Calculated properties

HSE12s run on C1 Mg1 N2 (R-3m) finished: calculated smallest direct gap = 5.952 eV
AM05 run on B4 Ti3 (Immm) finished: volume = 9.5 Å³ per atom
DFT-PBEsol run on Fe2 Ta1 Zr1 (P4/mmm) finished: volume = 14.6 Å³ per atom
DFT-r2SCAN run on Ga1 N1 Ti2 (R-3m), 10 GPa finished: density of states within about 0.2 eV of the Fermi level = 0.361 states/eV per atom, mean Fermi velocity = 3.857 10⁵ m/s